Simulation summary

Si(100)-(2×1), with one Cl on each dimer atom, reaction PCl3 → PCl2* + Cl* (opening one of the surface's Si-Si bonds), 1.18 nm² cell by HSE06-D3(BJ)//r2SCAN+rVV10 (remark: r2SCAN+rVV10 missed its lab check on barriers) => activation barrier from the adsorbed state 2.27 eV, TS energy relative to separated reactants 1.91 eV
CuCl (110) surface, ligand transfer Cl* + H(Me2amd) → Me2amd* + HCl (Me2amd = N,N'-dimethylacetamidinate), which hands Me2amd to a top Cu atom (originally bonded to 3 Cl), 1.60 nm² cell by RPBE//r2SCAN+rVV10 (remark: r2SCAN+rVV10 missed its lab check on barriers; a higher saddle may lie on the way; the whole slab distorted, so it may not be the real surface) => activation energy from the adsorbed state 1.62 eV, TS energy relative to separated reactants 1.39 eV, barrier for the reverse step, starting from an intermediate 0.08 eV
a-SiO$_2$ (4.1 OH/nm²), reaction C8H11O2Si* + H2 → C8H12O2Si + H* at a full inhibitor layer of trimethoxy(phenyl)silane (bound by SiPh(OMe)3 + H* → SiC8H11O2* + CH4O; 2.1 per nm²), 1.45 nm² cell by HSE06-D3(BJ)//r2SCAN+rVV10 (remark: r2SCAN+rVV10 missed its lab check on layers' densities and losses; one patch of a glass that a learned potential made; the slab has a lower form) => activation barrier from the adsorbed state 2.57 eV, TS energy relative to separated reactants 2.51 eV, ΔE$_{rxn}$ (separated reactants → adsorbed products) 1.08 eV, ΔE$_{rxn}$ (separated reactants → separated products) 1.87 eV, energy cost of desorbing the volatile by-product 0.79 eV
BPSG (Si$_{28}$B$_6$P$_4$O$_{75}$ model, Si:B:P = 14:3:2), reaction P-O + H2O → P-OH + H-O of one molecule with one P-O bond, at one 1.56 Å bond picked as typical, with the attacked P bonded to 4 O, and the leaving O to 1 P and 1 Si at an angle of 151° to the bond by rev-vdW-DF2 on r2SCAN+rVV10 geometries (remark: barely checked against measurements; the glass is a bond-switching model; other bonds change too; probably about 0.2 eV too low, to judge by coupled cluster on molecules; the highest of 2 saddles; the H passes by way of another atom; includes the molecule's move from another atom, where it may react more easily; a higher saddle may lie on the way) => activation energy E$_a$ from the lowest-energy pre-reaction state at the bond 2.15 eV
OH/NH-covered β-Si$_3$N$_4$(0001), with 6.0 OH nm⁻² and 6.0 NH nm⁻², reaction O-H* + Ru(tmm)(CO)3 → O-Ru(CO)3(tmm·H)* (Ru(tmm)(CO)3 = tricarbonyl(trimethylenemethane)ruthenium), 1.50 nm² cell by ωB97M-V//r2SCAN+rVV10 (remark: r2SCAN+rVV10 missed its lab check on barriers; a lower path may exist; the slab has a lower form) => activation barrier from the adsorbed state 1.54 eV, TS energy relative to separated reactants 0.83 eV
otherwise H-passivated 4H-SiC(000$\bar{1}$) surface with bilayer-high steps, reaction SiCl4(g) → SiCl3* + Cl* (dissociative adsorption; SiCl3 goes to the C atom and Cl to the Si atom) at an atom of a step's edge and a top atom bonded to it (bare Si and bare C), 2.62 nm² cell by rev-vdW-DF2//r2SCAN+rVV10 (remark: r2SCAN+rVV10 missed its lab check on barriers) => activation energy from the adsorbed state 0.11 eV, transition state energy with respect to the isolated reactants -0.27 eV, ΔE‡_rev 2.92 eV, overall reaction barrier, maximum energy rise from any state to a subsequent state 0.11 eV
clean (100)-oriented TiN surface, reaction Hf(OiPr)4 → C12H27HfO4* + H* (by C-H scission, on the surface's metal atoms; Hf(OiPr)4 = tetraisopropoxohafnium), 1.78 nm² cell by optB88-vdW//r2SCAN+rVV10 (remark: r2SCAN+rVV10 missed its lab check on barriers) => activation barrier from the adsorbed state 1.85 eV, TS energy relative to separated reactants -2.00 eV
Si0.5Ge0.5(100)-(2×1), with one H on each dimer atom, reaction Ge-H* + Ru(tmm)(CO)3 → Ge-Ru(CO)3(tmm·H)* (Ru(tmm)(CO)3 = tricarbonyl(trimethylenemethane)ruthenium), 1.22 nm² cell by optB88-vdW//r2SCAN+rVV10 (remark: r2SCAN+rVV10 missed its lab check on barriers; from a constrained structure, not a true saddle; one random arrangement of the alloy) => activation barrier from the adsorbed state 1.30 eV, TS energy relative to separated reactants 0.75 eV
clean Ge(001) 2×1, reaction SiH2Cl2(g) → SiHCl2* + H* (dissociative adsorption; SiHCl2 goes to the Sn atom and H to the Ge atom) at neighbouring atoms of two dimers in one row (bare Ge and bare Sn), 2.56 nm² cell by rev-vdW-DF2//r2SCAN+rVV10 (remark: r2SCAN+rVV10 missed its lab check on barriers) => activation energy from the adsorbed state 0.58 eV, transition state energy with respect to the isolated reactants 0.24 eV, ΔE‡_rev 0.98 eV, overall reaction barrier, maximum energy rise from any state to a subsequent state 0.58 eV
a-TiO$_2$ (4.1 OH/nm²) after the reaction O-H* + Ru(EtCp)2 → O-Ru(EtCp)* + EtCpH, reaction Ru(EtCp)* + H2 → RuH* + EtCpH, 1.46 nm² cell by r2SCAN+rVV10 (remark: not checked against measurements; a lower path may exist; includes a rearrangement of the surface; one patch of a glass that a learned potential made; the adsorbed molecule has a nearly broken bond; the saddle may be that of another motion) => activation barrier from the adsorbed state 4.00 eV
clean ruthenium (0001) surface, reaction C4H9S* + NH3 → BuSH + NH2* at a full inhibitor layer of butanethiol (bound by BuSH → C4H9S* + ½ H2; 5.7 per nm²), 1.57 nm² cell by optB88-vdW//r2SCAN+rVV10 (remark: r2SCAN+rVV10 missed its lab check on layers' densities and losses; a higher saddle may lie on the way; includes a rearrangement of the surface) => activation barrier from the adsorbed state 1.31 eV
chlorinated m-HfO$_2$($\bar{1}$11) with 9.2 Cl/nm², ligand transfer Cl* + Sn(acac)2 → acac* + SnCl(acac), which hands acac to a top Hf atom (originally bonded to 4 O and 3 Cl), 1.31 nm² cell by rev-vdW-DF2//r2SCAN+rVV10 (remark: r2SCAN+rVV10 missed its lab check on barriers; a lower path may exist; includes the strain of a crowded layer; the saddle may be that of another motion) => activation energy from the adsorbed state 1.16 eV, TS energy relative to separated reactants 0.55 eV, overall barrier including desorption (largest rise from any state to a later one) 1.16 eV
LiF (100) surface, ligand transfer F* + AlCl(CH3)2 → CH3* + AlFCl(CH3), which hands CH3 to a top Li atom (originally bonded to 5 F), 1.18 nm² cell by r2SCAN+rVV10 (remark: this method missed its lab check on barriers; a higher saddle may lie on the way; a lower path may exist) => activation energy from the adsorbed state 2.08 eV, TS energy relative to separated reactants 0.63 eV, backward barrier from the adsorbed product state 0.66 eV, overall barrier including desorption (largest rise from any state to a later one) 3.09 eV
Si(001)-(2×1) with all other surface sites capped by H, reaction Si2H6(g) → SiH3* + SiH3* (dissociative adsorption; SiH3 goes to the P atom and SiH3 to the Si atom) at the two atoms of one dimer (bare Si and bare P), 2.36 nm² cell by r2SCAN+rVV10 (remark: this method missed its lab check on barriers) => activation energy from the adsorbed state 0.50 eV, transition state energy with respect to the isolated reactants 0.10 eV, ΔE‡_rev 0.99 eV, overall reaction barrier, maximum energy rise from any state to a subsequent state 0.50 eV
bare W(110), reaction MeSO3H → CH3O3S* + H* (by C-H scission; MeSO3H = methanesulfonic acid), 1.13 nm² cell by rev-vdW-DF2//r2SCAN+rVV10 (remark: r2SCAN+rVV10 missed its lab check on barriers; a lower path may exist; a lower, reacted state exists) => activation barrier from the adsorbed state 0.59 eV
organosilicate glass (SiCOH) with one methyl group to each Si (modelled as Si22C22O33H66), reaction Si-O + H2O → Si-OH + H-O of one molecule with one Si-O bond, at the bond with the lowest transition state found by r2SCAN+rVV10 (remark: barely checked against measurements; the glass is a bond-switching model; probably about 0.2 eV too low, to judge by coupled cluster on molecules) => activation energy E$_a$ from the lowest-energy pre-reaction state at the bond 1.27 eV
otherwise H-covered AlN(0001), reaction NH2* + H* → NH3(g) (recombinative desorption) at two neighbouring top atoms (Al-NH2 and Al-H), H on three top atoms in four, 1.00 nm² cell by rev-vdW-DF2//r2SCAN+rVV10 (remark: r2SCAN+rVV10 missed its lab check on barriers; the path was followed in a higher electronic state; the surface rearranged as it relaxed) => activation energy 2.39 eV, backward activation energy from the adsorbed product complex 0.55 eV, overall energy barrier including desorption (largest rise from any state to a subsequent one) 3.91 eV
clean GaAs(110), reaction Ga(CH3)3(g) → Ga(CH3)2* + CH3* (dissociative adsorption; Ga(CH3)2 goes to the As atom and CH3 to the Ga atom) at two top atoms that surface each other across a trough (bare Ga and bare As), 1.35 nm² cell by r2SCAN+rVV10 (remark: this method missed its lab check on barriers; a lower path may exist; no saddle was found) => barrier height with respect to the start of the path 0.00 eV
bare C54-TiSi$_2$(001) slab, reaction MoO2Br2 → MoOBr2* + O*, 1.57 nm² cell by r2SCAN+rVV10 (remark: this method missed its lab check on barriers; a higher saddle may lie on the way; includes a rearrangement of the surface; other bonds change too; the slab has a lower form) => activation barrier from the adsorbed state 0.25 eV
pristine amorphous InGaZnO$_4$, reaction AlCl3 → AlCl2* + Cl* (dissociative adsorption), 1.16 nm² cell by rev-vdW-DF2//r2SCAN+rVV10 (remark: r2SCAN+rVV10 missed its lab check on barriers; one patch of a glass that a learned potential made) => activation energy from the adsorbed state 0.02 eV, E$_{TS}$ relative to the separated reactants -3.41 eV, barrier ΔE‡ to the back reaction 0.24 eV, effective barrier (largest climb from any state to a later one along the reaction path) 0.02 eV
Mo(110), with half a layer of O in threefold hollows (2×1), reaction NH3 → NH2* + H* (dissociative adsorption), 1.12 nm² cell by RPBE//r2SCAN+rVV10 (remark: r2SCAN+rVV10 missed its lab check on barriers) => activation energy from the adsorbed state 1.10 eV, transition state energy with respect to the isolated reactants 0.57 eV, ΔE‡_rev 0.57 eV
Ge(001)-(2×1) with all other surface sites capped by H, reaction Si2H5* → SiH* + SiH4(g) (elimination from an adsorbed fragment; the group's SiH3 leaves with one of its own H atoms) at the two atoms of one dimer (Ge-Si2H5 and Ge-H), 2.56 nm² cell by rev-vdW-DF2//r2SCAN+rVV10 (remark: not checked against measurements) => barrier height with respect to the start of the path 1.67 eV, backward barrier from the adsorbed products 0.08 eV, overall energy barrier including desorption (largest rise from any state to a later one) 1.81 eV
native copper oxide modeled as Cu$_2$O(100) with 5.6 bridging OH nm⁻², reaction Ru(EtCp)2 → C14H17Ru* + H* (by C-H scission, and then H2O leaves to the gas, taking the surface's OH with it; Ru(EtCp)2 = bis(ethylcyclopentadienyl)ruthenium), 1.43 nm² cell by rev-vdW-DF2//r2SCAN+rVV10 (remark: r2SCAN+rVV10 missed its lab check on barriers) => activation barrier from the adsorbed state 1.57 eV, TS energy relative to separated reactants 0.70 eV